Computed values

Within MACE-MPA-0 (machine-learned potential), Hf2SiGeO8 in Cmmm (remark: without LO-TO splitting) is found to have a highest zone-center phonon frequency of 802 cm-1.
Within MACE-MPA-0 (machine-learned potential), SrCa4O5 in C2/m (remark: without LO-TO splitting) is found to have a highest zone-center phonon frequency of 450 cm-1.